DFT results

[r2SCAN+rVV10] Ti-doped monoclinic HfO2 (P21/c) with 37.5% of cation sites substituted, cell and ions relaxed to zero stress, single Hf20Ti12O64 SQS cell (remark: not checked against measurements): bulk modulus K (VRH) = 179 GPa, G_H = 92 GPa
[r2SCAN meta-GGA] polar orthorhombic (Pca21) Hf0.5Zr0.5O2 with Ge on 3.12% of the cation sites and uncompensated vacancies on 3.12% of the O sites, stress-free, one quasi-random Zr16Hf15GeO62 cell (remark: not checked against measurements): bulk modulus K (VRH) = 196 GPa, G_H = 101 GPa
[r2SCAN+rVV10] monoclinic P21/c phase of HfO2 with 6.25% of its cations replaced by Sr, one adjacent cation plane after another along the c axis of the polar phase, and 3.12% of its O atoms removed for charge neutrality, Hf30Sr2O62 supercell, zero stress (remark: not checked against measurements): bulk modulus K (VRH) = 191 GPa, G_H = 94 GPa
[r2SCAN+rVV10] monoclinic (P21/c) Hf0.5Zr0.5O2 with V on 12.5% of the cation sites and N on 6.25% of the anion sites, stress-free, one quasi-random Hf14Zr14V4O60N4 cell (remark: not checked against measurements): bulk modulus K (VRH) = 204 GPa, G_H = 87 GPa
[DFT-LDA] Ca,W-codoped polar orthorhombic ZrO2 (Pca2₁) with 6.25% Ca and 6.25% W on the cation sites, cell and ions relaxed to zero stress, single Zr28Ca2W2O64 SQS cell (remark: not checked against measurements): bulk modulus K (VRH) = 211 GPa, G_H = 102 GPa
[r2SCAN+rVV10] monoclinic (P21/c) HfO2 with Ce on 12.5% of the cation sites, with the dopants clustered on neighbouring sites, stress-free, Hf28Ce4O64 cell (remark: not checked against measurements): bulk modulus K (VRH) = 159 GPa, G_H = 88 GPa
[r2SCAN+rVV10] monoclinic HfO2, space group P21/c, with In on 3.12% and Nb on 3.12% of cation sites, cell and ions relaxed to zero stress, single Hf30InNbO64 SQS cell (remark: not checked against measurements): bulk modulus K (VRH) = 188 GPa, G_H = 102 GPa
[DFT-LDA] polar orthorhombic (Pca21) HfO2 with Sc on 6.25% of the cation sites and F on 3.12% of the anion sites, cell and ions relaxed to zero stress, single Hf30Sc2O62F2 SQS cell (remark: not checked against measurements): bulk modulus K (VRH) = 234 GPa, G_H = 117 GPa
[DFT (PBEsol)] vacancy-compensated Bi-doped Pca2₁ ZrO2, Bi on 6.25% of cation sites and vacancies on 1.56% of O sites, cell and ions relaxed to zero stress, single Zr30Bi2O63 SQS cell (remark: not checked against measurements): bulk modulus K (VRH) = 192 GPa, G_H = 93 GPa
[DFT-LDA] polar orthorhombic (Pca21) Hf0.5Zr0.5O2 with Sc on 6.25% of the cation sites and F on 3.12% of the anion sites, cell and ions relaxed to zero stress, single Hf15Zr15Sc2O62F2 SQS cell (remark: not checked against measurements): bulk modulus K (VRH) = 228 GPa, G_H = 112 GPa
[DFT (PBEsol)] Ba,Nb-codoped polar orthorhombic HfO2 (Pca2₁) with 3.12% Ba and 6.25% Nb on the cation sites, cell and ions relaxed to zero stress, single Hf29Nb2BaO64 SQS cell (remark: not checked against measurements): bulk modulus K (VRH) = 204 GPa, G_H = 104 GPa
[r2SCAN+rVV10] HfO2 with the monoclinic P21/c structure, Nd acceptors on 6.25% of the cation sublattice, O-site vacancies (1.56%) providing charge compensation, cell and ions relaxed to zero stress, single Hf30Nd2O63 SQS cell (remark: not checked against measurements): bulk modulus K (VRH) = 171 GPa, G_H = 97 GPa
[r2SCAN meta-GGA] Zr-doped polar orthorhombic (Pca2_1) HfO2 with Zr on 75% of cation sites, the dopants filling adjacent cation planes normal to the polar phase's c axis in turn, Zr24Hf8O64 supercell, zero stress (remark: not checked against measurements): bulk modulus K (VRH) = 210 GPa, G_H = 110 GPa
[r2SCAN meta-GGA] Pca2_1 HfO2:(La,Y) with 6.25% La and 6.25% Y on the cation sublattice and 3.12% charge-compensating V_O on the O sublattice, cell and ions relaxed to zero stress, single Hf28La2Y2O62 SQS cell (remark: not checked against measurements): bulk modulus K (VRH) = 209 GPa, G_H = 89 GPa
[DFT-LDA] polar orthorhombic (Pca21) HfO2 with Cr on 6.25% of the cation sites and compensating vacancies on 1.56% of the O sites, stress-free, one quasi-random Hf30Cr2O63 cell (remark: not checked against measurements): bulk modulus K (VRH) = 227 GPa, G_H = 111 GPa
[r2SCAN+rVV10] P42/nmc-phase HfO2 with 12.5% W cation substitution compensated by vacancies on 6.25% of the cation sites, cell and ions relaxed to zero stress, single Hf26W4O64 SQS cell (remark: not checked against measurements; the tetragonal cell is distorted, and is tetragonal only on average): bulk modulus K (VRH) = 199 GPa, G_H = 75 GPa
[HSE06 hybrid DFT] orthorhombic Pca2_1 HfO2:Y (6.25% of cation sites) with compensating vacancies on 1.56% and additional uncompensated vacancies on 1.56% of the O sites, cell and ions relaxed to zero stress, single Hf30Y2O62 SQS cell (remark: not checked against measurements): bulk modulus K (VRH) = 210 GPa, G_H = 106 GPa
[r2SCAN+rVV10] polar orthorhombic (Pca21) Hf0.5Zr0.5O2 with Y on 6.25% of the cation sites, compensating vacancies on 1.56% of the O sites and uncompensated vacancies on 1.56% of the O sites, stress-free, one quasi-random Hf15Zr15Y2O62 cell (remark: not checked against measurements): bulk modulus K (VRH) = 209 GPa, G_H = 103 GPa
[r2SCAN+rVV10] monoclinic (P21/c) ZrO2 with N on 1.56% of the anion sites and F on 1.56% of the anion sites, Zr32O62NF supercell, zero stress (remark: not checked against measurements): bulk modulus K (VRH) = 178 GPa, G_H = 92 GPa
[r2SCAN+rVV10] oxygen-deficient, yttrium-doped ZrO2 in the polar Pca21 structure (compensating vacancies on 1.56% of O sites, dopants on 6.25% of cation sites and filling adjacent cation layers one by one along the c axis), Zr30Y2O63 supercell, zero stress (remark: not checked against measurements): bulk modulus K (VRH) = 213 GPa, G_H = 97 GPa
[r2SCAN+rVV10] polar orthorhombic (Pca21) ZrO2 with Y on 6.25% of the cation sites and Ta on 6.25% of the cation sites, stress-free, one quasi-random Zr28Y2Ta2O64 cell (remark: not checked against measurements): bulk modulus K (VRH) = 207 GPa, G_H = 107 GPa
[HSE06 hybrid DFT] vacancy-compensated Er-doped Pca2₁ HfO2, Er on 18.8% of cation sites and vacancies on 4.69% of O sites, cell and ions relaxed to zero stress, single Hf26Er6O61 SQS cell (remark: not checked against measurements; the polar phase is strongly distorted): bulk modulus K (VRH) = 204 GPa, G_H = 90 GPa
[r2SCAN+rVV10] tetragonal (P42/nmc) HfO2 with Al on 6.25% of the cation sites and Ta on 6.25% of the cation sites, stress-free, one quasi-random Hf28Al2Ta2O64 cell (remark: not checked against measurements; the tetragonal cell is distorted, and is tetragonal only on average): bulk modulus K (VRH) = 140 GPa, G_H = 55 GPa
[r2SCAN+rVV10] tetragonal P42/nmc Hf0.5Zr0.5O2 with C substituting 6.25% of the cations, cell and ions relaxed to zero stress, single Hf15Zr15C2O64 SQS cell (remark: not checked against measurements; the tetragonal cell is distorted, and is tetragonal only on average): bulk modulus K (VRH) = 192 GPa, G_H = 65 GPa